First-principles data

Mg on C's site next to O on C's site in C [Fd-3m] (charge +2, spin 1, about C3v symmetry) was studied in PBEsol on HSE06 geometries, where its net spin on all the C atoms equals 1.87 electrons, its net spin on all the Mg atoms equals 0.12 electrons and its net spin on all the O atoms equals 0.00 electrons.

The point defect Siᵢ in 4H-SiC (4H polytype, charge +1, spin 1/2, about C1 symmetry) was studied in DD-PBE0 on HSE06 geometries (remark: this charge is never the stable one; probably depends on the cell's size; sensitive to the k-mesh), where its net spin on all the C atoms equals 0.26 electrons and its net spin on all the Si atoms equals 0.74 electrons.

The C_{O}-Sn_{Hf} complex in monoclinic HfO₂ (charge +1, spin 1/2, on the O site with 3 Hf at a mean 2.08 Å, about C1 symmetry) was studied in DD-PBE0 on HSE06 geometries (remark: this charge is never the stable one), where its net spin on all the C atoms equals 0.68 electrons, its net spin on all the Hf atoms equals 0.11 electrons, its net spin on all the O atoms equals 0.22 electrons and its net spin on all the Sn atoms equals -0.01 electrons.